Calculated properties

With PBEsol, we obtain for the Σ17 (530)[001] symmetric tilt grain boundary in CsCl-type IrAl (remark: not checked against measurements) a work of separation into two free surfaces of 3.36 J m⁻².
Calculations on the Σ27 (552)[1-10] symmetric tilt grain boundary in fcc Ir with r²SCAN (remark: not checked against measurements) yield a work of separation into two free surfaces of 4.46 J m⁻².